Simulation summary

r²SCAN molecular dynamics gives the recoil ejection of AlO from the surface of initially bare Al(111), then modified (added O: 21.8 per nm²) (kick along the outward normal to the group AlO as a whole with ligands that it shared with its neighbours, which has 4 Al-Al, 3 Al-O and 2 O-Al bonds to the surface and whose Al lies 0.66 Å below the highest atom, 0.83 nm² cell at 0 K, one trajectory after a recoil of 15.28 eV) a ΔE_pot at 66.61 fs of 11.12 eV, a ΔE_pot at 83.74 fs of 11.03 eV and a ΔE_pot at 102.73 fs of 11.59 eV.
r²SCAN on HSE06 geometries gives a single vacancy complexed with a substitutional Si atom in diamond (carbon) (charge -1, spin 1/2, about C2h symmetry, nucleus: C with 4 C at 1.53 to 1.55 Å, 2.46 Å from the atom with the most spin, mean of 4 alike) a net unpaired spin inside the atomic Voronoi polyhedron of 0.015 electrons.
CCSD(T)//ωB97X-D3(BJ) predicts that the gas-phase dissociative ionization e⁻ + ZnH(NHtBu) → Zn(NHtBu) + H⁺ + 2 e⁻ (remark: not checked against measurements) has an E_th (thermochemical, 0 K) of 17.11 eV.
r²SCAN on HSE06 geometries gives a Re dopant on a Mg site in rock-salt magnesium monoxide (charge +2, spin 3/2, about Oh symmetry, nucleus: O with 1 Re at 2.04 Å and 5 Mg at 2.15 to 2.22 Å, 2.04 Å from the atom with the most spin, mean of 6 alike) (remark: in a test radical the isotropic part was over 25% off the all-electron value) an a_iso(¹⁷O) of -5.93 MHz and a ¹⁷O dipolar hyperfine coupling T (A∥ = a_iso + 2T) of 3.03 MHz.